- CdBeTe2 (I-42d): r2SCAN+rVV10 with HSE06 band edges p-type doping limit above the VBM -0.61 eV, n-type doping limit below the CBM 0.87 eV
- Ba1 Mg1 O7 Te2 (Ama2): r2SCAN with HSE06 band edges (remark: only lower bounds) p-type doping limit above the VBM 1.45 eV, n-type doping limit below the CBM 0.14 eV
- olivine-type Mg2SiS4: r2SCAN with HSE06 band edges p-type doping limit above the VBM 0.18 eV, n-type doping limit below the CBM 0.96 eV
- Al2 Mg1 O6 Ti1 (R3): r2SCAN with HSE06 band edges p-type doping limit above the VBM 2.40 eV, n-type doping limit below the CBM 1.05 eV
- Bi1 Cs1 F6 (R-3): r2SCAN with HSE06 band edges (remark: only lower bounds) p-type doping limit above the VBM 0.98 eV
- Mg2Cd3TeS4 (I-4m2): r2SCAN+rVV10 with HSE06 band edges p-type doping limit above the VBM -0.40 eV, n-type doping limit below the CBM -0.17 eV
- TaI2Cl3 (P-1): r2SCAN+rVV10 with HSE06 band edges (remark: only lower bounds) p-type doping limit above the VBM 0.32 eV, n-type doping limit below the CBM -1.12 eV
- As1 Cd1 Na1 (Pnma): r2SCAN with HSE06 band edges p-type doping limit above the VBM -0.72 eV, n-type doping limit below the CBM -0.75 eV
- In2 Se1 Te3 Zn1 (P1): r2SCAN+rVV10 with HSE06 band edges p-type doping limit above the VBM 0.64 eV, n-type doping limit below the CBM 0.25 eV
- nowackiite (Cu6Zn3As4S12): r2SCAN with HSE06 band edges p-type doping limit above the VBM -0.11 eV, n-type doping limit below the CBM 1.35 eV
- C19H9F6O3P (R-3c): r2SCAN+rVV10 with HSE06 band edges p-type doping limit above the VBM 0.21 eV
- B1 CaSe: r2SCAN+rVV10 with HSE06 band edges p-type doping limit above the VBM -0.66 eV, n-type doping limit below the CBM -1.30 eV
- kesterite Cu2ZnSnSe4 (I-4): r2SCAN with HSE06 band edges p-type doping limit above the VBM 0.12 eV, n-type doping limit below the CBM 0.17 eV
- Ca1 F2 Na2 O7 Si2 Zr1 (P21/c): r2SCAN with HSE06 band edges p-type doping limit above the VBM 2.48 eV
- Ga2 O6 Sr3 (I4/mmm): r2SCAN with HSE06 band edges p-type doping limit above the VBM 0.74 eV, n-type doping limit below the CBM -0.09 eV
- ordered Mg0.2Cd0.8Se (I-4): r2SCAN+rVV10 with HSE06 band edges p-type doping limit above the VBM 0.01 eV, n-type doping limit below the CBM -0.67 eV